Simulation summary

Q: What does DFT-r2SCAN give for an N dangling bond (backed by two Si) near the interface of Si3N4 on the polar faces of Al0.25Ga0.75N (5.5 Å into the amorphous Si3N4 from interface 1, the metal face, (0001), of Al0.25Ga0.75N against Si3N4, total charge 0, reaction: N• + H2 → N-H + H) (remark: one path at one site in one model; the released atom ends up bonded, not free; not checked against measurements)?
A: The energy of the transition state relative to the neutral dangling bond alone and H2 in the gas is 1.13 eV, the energy of the final state relative to the neutral dangling bond alone and H2 in the gas is 0.06 eV and the reaction energy from separated reactants to separated products is 0.03 eV.

Task: estimate the DFT-r2SCAN result for the •Ga≡N3 defect near the interface of Si3N4 on polar-face GaN (0.6 Å into the GaN from interface 1, the Ga face, (0001), of GaN against Si3N4, total charge 0, reaction: Ga• + H2 → Ga-H + H) (remark: one path at one site in one model; a route with other bond changes is lower; the released atom ends up bonded, not free; an end point may not be fully relaxed; not checked against measurements).
Answer: energy of the transition state relative to the neutral dangling bond alone and H2 in the gas 1.38 eV